First-principles data

monoclinic Au8InSn2 (001) (#12), d_slab = 19.3 Å by vdW-DF (remark: doubtful: the cells may differ in a second way, such as a distortion that only some of them made, so their differences needn't come from the stated change) => density of electronic states g(E) within roughly 0.2 eV on either side of the Fermi level 0.363 states/eV per atom
tetragonal GaNb (001) (#141), d_slab = 14.8 Å by r²SCAN => density of electronic states g(E) within roughly 0.2 eV on either side of the Fermi level 0.621 states/eV per atom
CaIn2SnBi2 (Pmc21), (110) surface, 12.7 Å film by GGA-PBEsol => density of electronic states g(E) within roughly 0.2 eV on either side of the Fermi level 0.354 states/eV per atom
BaIr2PdGa4 (R-3m), (11-20) surface, 10.6 Å film by optB88-vdW (remark: doubtful) => density of electronic states g(E) within roughly 0.2 eV on either side of the Fermi level 0.499 states/eV per atom
Co2PtNi2 (C2/m) by GGA-PBEsol => density of electronic states g(E) within roughly 0.2 eV on either side of the Fermi level 1.153 states/eV per atom, spin polarization around the Fermi energy -69.75 %, polycrystalline shear modulus in the Voigt-Reuss-Hill approximation 106.5 GPa, Hill-averaged Young's modulus 278.5 GPa, largest single-site spin moment (m_max) 1.764 μ_B, Poisson's ratio νH in the Hill approximation 0.307
ScSeZr, slab model of the (101) surface, ~10 Å thick, indexed on the ordered crystal's axes by MS-B86bl => density of electronic states g(E) within roughly 0.2 eV on either side of the Fermi level 0.932 states/eV per atom
tetragonal B4BaPt4 (001) (#87), d_slab = 7.0 Å by HISS (remark: doubtful: the cells may differ in a second way, such as a distortion that only some of them made, so their differences needn't come from the stated change) => density of electronic states g(E) within roughly 0.2 eV on either side of the Fermi level 0.126 states/eV per atom
Co5CuPt6, slab model of the (010) surface, thickness ≈ 11 Å, indexed as {110} in the underlying tetragonal cell, Fe substituted for the outermost Co by r²SCAN => density of electronic states g(E) within roughly 0.2 eV on either side of the Fermi level 0.760 states/eV per atom, spin polarization around the Fermi energy -57.72 %, largest single-site spin moment (m_max) 3.506 μ_B
rhombohedral AuPd2RhSc4 (10-10) (#166), d_slab = 5.3 Å by r²SCAN => density of electronic states g(E) within roughly 0.2 eV on either side of the Fermi level 0.708 states/eV per atom
Lu2BiO2 (I4/mmm), (101) surface, 7.2 Å film by GGA-PBEsol => density of electronic states g(E) within roughly 0.2 eV on either side of the Fermi level 0.206 states/eV per atom
CaNiSiGe2 (I4mm), (100) surface, 8.4 Å film by TM => density of electronic states g(E) within roughly 0.2 eV on either side of the Fermi level 0.446 states/eV per atom
monoclinic AgBaF6 (#12) by LDA (remark: doubtful) => density of electronic states g(E) within roughly 0.2 eV on either side of the Fermi level 0.577 states/eV per atom